Calculated properties

The band of the twist of SiH2 bonded to two O (mixed with the symmetric Si-O stretch of O bonded to two Si; motion of the slab's own bonds; one mode per cell) at the reacting site after the step O-H* + O-SiH3* → (O)2SiH2* + H2 (earlier: SiH3(NiPr2) binds at O-H and loses NiPr2 as HNiPr2) on amorphous SiO2 with 4.1 OH per nm² (1.5 nm² cell) was studied in r2SCAN+rVV10 (remark: not checked against measurements; one small patch, and a learned potential made the glass; the product may have lower forms; less sure, as it couples to atoms that were held), where its infrared intensity (per cell, field normal to the surface) equals 2.1 km/mol.
the gas-phase reaction SeF2 → SeF + F was studied in PBE0-D3(BJ), where its Se-F distance to the leaving ligand in the reactant equals 1.730 Å, its total Wiberg-Mayer bond order to the leaving ligand equals 0.78, its relaxed force constant of the bond that breaks equals 444 N/m, its Bader charge on the leaving ligand in the reactant equals -0.60 e and its electronic dissociation energy to unrelaxed fragments equals 356 kJ/mol.